DFT results

When the oxygen–tin complex (O$_\text{C}$–Sn$_\text{C}$) in C (carbon) (space group Fd$\bar{3}$m) (charge -1, C1 symmetry, atom: the defect's O, with 1 C and 1 Sn as neighbours) is calculated with r2SCAN meta-GGA, the valence angle ∠(C–O–Sn) is 113 deg.